[rev-vdW-DF2] 2H graphite (C): G_H = 118.5 GPa, Hill-averaged Young's modulus = 285.3 GPa, stiffness matrix element C11 = 1069 GPa, stiffness matrix element C12 = 184.5 GPa, stiffness matrix element C13 = -4.20 GPa, stiffness matrix element C33 = 42.92 GPa [lab value: shear modulus 9.7 GPa (graphite, polycrystal, 298 K, isotropic graphite, extrapolated to zero porosity), Young's modulus 980 GPa (graphite, single crystal, whisker, along its axis), C11 1060 GPa (graphite, velocity of sound), C12 180 GPa (graphite (hexagonal), single crystal), C13 15 GPa (graphite, single crystal, 293 K), C33 36.5 GPa (graphite, 298 K, highly ordered pyrolytic graphite, in air)]
[GGA-PBEsol] chalcopyrite AgAlSe2 [I-42d]: G_H = 18.28 GPa, Hill-averaged Young's modulus = 49.93 GPa, stiffness matrix element C11 = 80.57 GPa, stiffness matrix element C12 = 54.77 GPa, stiffness matrix element C13 = 54.08 GPa